Within HSE06, an intact Ge-Si bond near the SiO2/Ge interface on the (001) face (0.2 Å into the amorphous SiO2 from interface 2, at a site bonded to 2 Ge + 1 O + 1 Si, Fermi level at the VBM of Ge) (remark: one site in one model; a lower state of another sort isn't counted; not checked against measurements) is found to have a formation energy relative to the as-built neutral site at charge 0 of 0.00 eV. a regular O atom (as a self-trapping site) near the interface of amorphous HfO2 on amorphous InGaZn4O7 (3.7 Å into the amorphous HfO2 from interface 1, at a site bonded to 2 Hf, Fermi level at the VBM of amorphous InGaZn4O7) was studied in r²SCAN (remark: one site in one model; not checked against measurements), where its formation energy relative to the as-built neutral site at charge +1 equals -0.31 eV and its formation energy relative to the as-built neutral site at charge 0 equals 0.00 eV.